DFT results

r2SCAN+rVV10 predicts that PtVTe4 (C2/m) has a net magnetic moment of 0.29 μB per atom. r2SCAN with HSE06 band edges gives N on O's site in ScGeSbO6 (P42nm) (site 4c at 0.18 0.18 0.49) a transition level above valence band (0/-1) of 2.15 eV and a transition level below conduction band (0/-1) of 1.64 eV. r2SCAN with HSE06 band edges gives V_Mg in ZnMg3O4 (P4/mmm, No. 123) (Wyckoff site 2h, x = 0.5, y = 0.5, z = 0.25) (remark: further charges may be stable) a unpaired electrons (charge -1) of 1 and a unpaired electrons (charge -2) of 0.00. r2SCAN with HSE06 band edges gives Nd on Bi's site in Rb2Bi2(SeO3)3F2 (Cm) (site 2a at 0.12 0 0.52, in the growth that favours it most) (remark: further charges may be stable; Its formation energy is below zero at every Fermi level, so either the crystal takes up this defect in bulk, or a competing phase that would limit it isn't listed) a formation energy with Fermi level at valence band top (charge 0) of -0.26 eV. r2SCAN meta-GGA predicts that a (001) slab of bowieite (Rh2S3) (top layer half a layer of S, then S and Rh) has a surface energy of 1.28 J/m². r2SCAN meta-GGA predicts that the Ti2Sc (110) surface (Cmcm, No. 63) (top layer Ti, then Sc) has an outer atoms move out from slab middle (Ti) of -0.13 Å. r2SCAN with HSE06 band edges predicts that Cr_Ta in B-Ta2O5 (C2/c, No. 15) has a transition level above valence band (+1/0) of 1.59 eV, a transition level below conduction band (+1/0) of 3.10 eV, a transition level above valence band (0/-1) of 2.04 eV, a transition level below conduction band (0/-1) of 2.65 eV, a transition level above valence band (-1/-2) of 2.26 eV and a transition level below conduction band (-1/-2) of 2.43 eV. HSE06 hybrid DFT gives a random alloy of Cd0.5Zn0.5GeAs2 (I-42d, No. 122) a theoretical band gap of 0.77 eV. r2SCAN with HSE06 band edges gives F_O in RhInSr3O6 (R-3c, No. 167) (remark: further charges may be stable) an emission width at 300 K (hole capture at charge 0) of 0.68 eV. r2SCAN+rVV10 with HSE06 band edges gives As_S in HfP2S6 (Fdd2, No. 43) (16b (0.01, 0.23, 0.17)) a transition level above valence band (+2/+1) of 0.40 eV, a transition level below conduction band (+2/+1) of 2.85 eV, a transition level above valence band (+1/0) of 0.85 eV, a transition level below conduction band (+1/0) of 2.40 eV, a transition level above valence band (0/-1) of 1.77 eV and a transition level below conduction band (0/-1) of 1.47 eV. r2SCAN+U gives melilite-type CoBa2Si2O7 an energy above hull of 0.0 meV/atom and a density of 4.53 g/cm³. r2SCAN+rVV10 with HSE06 band edges gives N on Se's site in orthorhombic Bi2Se3 (Pnma) (site 4c at 0.22 0.25 0.3, in the growth that favours it most) a formation energy with Fermi level at valence band top (charge +3) of 2.27 eV, a formation energy with Fermi level at valence band top (charge +2) of 2.39 eV and a formation energy with Fermi level at valence band top (charge -1) of 3.66 eV. r2SCAN meta-GGA predicts that the Ga2AuSc2 (100) surface (P4/mbm, No. 127) (top layer Sc, then Ga) has an outer atoms move out from slab middle (Sc) of -0.14 Å. r2SCAN meta-GGA predicts that a neutral Fe vacancy in MnFe3B4 (Pm) (site 1a at 0.26 0 0.5, Fe-rich) has a formation energy of 1.79 eV. r2SCAN meta-GGA predicts that a self-trapped hole in Ti2PtBa4O10 (Cmce, No. 64) has a trapping energy of 0.55 eV, a level above valence band of 1.28 eV and a distortion energy of 0.73 eV. r2SCAN with HSE06 band edges predicts that V_Pt in PtNa2H6 (Fm-3m, No. 225) (in equilibrium with the host's decomposition products) has a formation energy with Fermi level at valence band top (charge +2) of -3.59 eV, a formation energy with Fermi level at valence band top (charge +1) of -0.18 eV, a formation energy with Fermi level at valence band top (charge 0) of 3.26 eV and a formation energy with Fermi level at valence band top (charge -2) of 13.45 eV.